DFT results

NdP5 (P21/m) by r2SCAN (remark: without LO-TO splitting) → highest zone-center phonon frequency 501 cm⁻¹